First-principles data

Al₂Nb₄CN (P-3m1, no. 164), Bi substitutional on Nb (Bi(Nb)) (next to 3 C), substituted fraction x = 1/16 by MS2 → mean density of states in a window of roughly ±0.4 eV centred on EF 0.412 states/eV per atom
Zr₃Te₂ (I4/mmm, no. 139), neutral missing Te atom (v(Te)), 25 atoms per supercell by mBEEF → mean density of states in a window of roughly ±0.4 eV centred on EF 0.735 states/eV per atom
α-V₂Cu₃O₈ (P-1, no. 2) by PBEsol (remark: doubtful: the cells may be in different spin or electronic states, so their differences needn't come from the stated change) → mean density of states in a window of roughly ±0.4 eV centred on EF 0.319 states/eV per atom, spin polarisation of the electronic states near the Fermi level -37.34 %, largest single-site spin moment (m_max) 0.505 μ_B
Ti2RhPtCu2Al2 (P-4m2), Ga substituting for Pt, 1 in 4 by r2SCAN → mean density of states in a window of roughly ±0.4 eV centred on EF 0.466 states/eV per atom
Ni₂RuW (P4/mmm, no. 123), Pt substitutional on Ru (Pt(Ru)), substituted fraction x = 1/8 by LDA → mean density of states in a window of roughly ±0.4 eV centred on EF 0.814 states/eV per atom
SrAg2Zn (R-3m), neutral C interstitial, 32-atom cell by HSE06 → mean density of states in a window of roughly ±0.4 eV centred on EF 0.392 states/eV per atom
V₁₅SiAl₈C₈ (P3m1, no. 156) by r2SCAN → mean density of states in a window of roughly ±0.4 eV centred on EF 0.523 states/eV per atom
Nb₂ScB₆ (P-31m, no. 162), neutral missing B atom (v(B)), 54 atoms per supercell by r2SCAN+SOC → mean density of states in a window of roughly ±0.4 eV centred on EF 0.185 states/eV per atom